Simulation summary

r²SCAN+rVV10 gives an F atom (bonded to Si of the surface; one of 3 alike) of reacted ClF3 (split into Cl (on Si) and 3 × F (on Si)) on 2×1-reconstructed Si(100) slab with both atoms of every dimer singly H-terminated (coverage 0.85 × 10¹⁴ cm⁻²) (remark: other products may be lower) a F–Si(surf) bond length of 1.60 Å and a perpendicular height above the outermost heavy atom of the adsorbate-free substrate of 0.6 Å.
r²SCAN+rVV10 predicts that an F atom (bonded to Si of the surface) of reacted F2 (split into F (on Si) and FHO (with OH from the slab, with no bond to the surface)) on (101)-oriented α-cristobalite SiO2 with a single-silanol surface concentration of 4.9 × 10¹⁴ cm⁻² (coverage 0.61 × 10¹⁴ cm⁻²) (remark: other products may be lower) has a F–Si(surf) bond length of 1.57 Å and a perpendicular height above the outermost heavy atom of the adsorbate-free substrate of 0.0 Å.